Calculated properties

With DFT (r2SCAN), we obtain for Ni2B [I4/mcm] (+4.5% shear strain between [001] and [100]) a mean NN distance of 2.079 Å, a shortest center-to-vertex distance in the B coordination polyhedron of 2.079 Å and a d_max from B to its first coordination shell of 2.147 Å.
Calculations on Al₄As₄BSb [R3m] (at the lattice parameters of Ga₄BAs₄Sb) with DFT (r2SCAN) yield a mean NN distance of 2.396 Å and an average distance from the Al site to its 4 nearest neighbors of 2.459 Å.
Calculations on AlAuMn₂ [P4/mmm] (at the lattice parameters of Mn₂AlZn) with DFT-PBEsol yield a mean NN distance of 2.534 Å and an average distance from the Au site to its 8 nearest neighbors of 2.534 Å.
Calculations on Ag₃Li₄ [I4/mmm] (at the lattice parameters of Mg₄Ag₃) with DFT (r2SCAN) yield a mean NN distance of 2.808 Å and an avg. 1NN shell distance (Li site) of 3.036 Å.
Calculations on Cu₂FeGa [P4/mmm] (at the lattice parameters of FeNi₂Ga) with DFT-PBEsol yield a mean NN distance of 2.515 Å and an average distance from the Cu site to its 12 nearest neighbors of 2.519 Å.
With HSE06+D3, we obtain for Ga₂Te₅ [Cmc2₁] (+1.6% uniaxial deformation along [100], cell otherwise fixed) a mean NN distance of 2.664 Å, a shortest center-to-vertex distance in the Ga coordination polyhedron of 2.568 Å and a d_max from Ga to its first coordination shell of 2.689 Å.
Calculations on Gd₂Mn₂O₇ [C2/m] (at the lattice parameters of Gd₂Ti₂O₇) with DFT-PBEsol yield a mean NN distance of 1.871 Å and an average distance from the Mn site to its 4 nearest neighbors of 1.782 Å.
With DFT (r2SCAN), we obtain for InAl6As3Sb4 [R3m] (on the lattice of InGa6As3Sb4) a mean NN distance of 2.565 Å and an average distance from the Al site to its 4 nearest neighbors of 2.590 Å.